Q: What does HSE06 give for interstitial H next to interstitial N in monoclinic HfO2 (P21/c) (charge +1, spin 1/2, about C1 symmetry, nucleus: Hf with 7 O at 2.03 to 2.30 Å and 1 N at 2.86 Å, 2.86 Å from the atom with the most spin) (remark: this charge is never the stable one; the isotropic part lacks core polarization)?
A: The isotropic ¹⁷⁷Hf hyperfine coupling a is 14.1 MHz and the axial ¹⁷⁷Hf hyperfine coupling b (A∥ = a + 2b) is 1.46 MHz.